Compound & Symmetry & Functional & Result \\
\hline
BaHf(AsO4)2 & C2/m & r2SCAN & hole mass (along b) 2.1 m_e; hole mass (at 30° from c) 3.1 m_e; hole mass (at 30° from the normal to the bc plane) 30 m_e \\
monoclinic PdF$_{5}$ & C2/c & r2SCAN+rVV10 & hole mass (at 10° from a) 5.3 m_e; hole mass (at 10° from the normal to the ab plane) 7.5 m_e; hole mass (along b) 8.2 m_e \\
Ti2Co5AlB2 & P4/mbm & r2SCAN & field gradient Vzz (Ti) 1.78 ×10²¹ V/m²; field gradient's asymmetry (Ti) 0.42; quadrupole coupling size (Ti) 10.6 MHz; highest NQR line (Ti) 2.23 MHz; field gradient Vzz (Al) 0.53 ×10²¹ V/m²; field gradient's asymmetry (Al) 0.00 \\
orthorhombic Sr$_{2}$PtGa$_{3}$ & Fmmm & r2SCAN & wavelength (dip in reflectance) 390 nm; reflectance (dip in reflectance) 26 % \\
cubic TaMnCo$_{4}$ & F-43m & r2SCAN & mean Bader charge (Ta) 1.15 e; mean Bader charge (Mn) 0.50 e; mean Bader charge (Co) -0.41 e \\
rhombohedral GdInTe$_{2}$ & R-3m & r2SCAN+rVV10 & hole mass (in the ab plane) 0.29 m_e; hole mass (along c) 0.18 m_e \\
Mg2HgS3 & Fdd2 & r2SCAN shifted to the HSE06 gap & refractive index at long wavelengths 2.20; electronic permittivity 4.85; refractive index at 589 nm 2.33; birefringence at long wavelengths 0.015; birefringence at 589 nm 0.023; onset of direct absorption at 1 per μm 2.80 eV \\
orthorhombic NaBiNiO$_{4}$ & Imma & r2SCAN+U shifted to the HSE06 gap & refractive index at 589 nm (along a) 2.05; refractive index at 589 nm (along b) 2.17; refractive index at 589 nm (along c) 2.26 \\
CuAs2O4 & P42/mbc & r2SCAN shifted to the HSE06 gap & onset of direct absorption at 1 per μm 3.87 eV; calculated onset above band gap 0.32 eV; onset of direct absorption at 10 per μm 3.92 eV; direct absorption at 589 nm 0.00 per μm; efficiency of an ideal solar cell 0.5 μm thick by direct absorption 0.1 % \\
YRhPdGe2 & P4/nmm & r2SCAN & interband ε2 (3 eV) 10; interband ε2 (5 eV) 8.0 \\
2H-MoS$_{2}$ & - & HSE06 & calculated band gap 1.4 eV \\
orthorhombic Pd$_{6}$Ag$_{5}$Zn & Cmmm & r2SCAN & mean Bader basin volume (Pd) 16.5 Å³; mean Bader basin volume (Ag) 15.6 Å³; mean Bader basin volume (Zn) 11.7 Å³ \\